fluorinated monoclinic HfO2(001), with 7.6 bridging F per nm², then modified (added HF: 0.9 per nm²), recoil ejection of F from the surface, PKA: outermost F with 1 F–Hf bond to the surface, direction: outward normal, cell: 1.06 nm², temperature: 0 K; PBEsol on r²SCAN geometries (remark: not checked against measurements); energy required to fully detach neutral F without re-optimisation of any atomic positions: 7.53 eV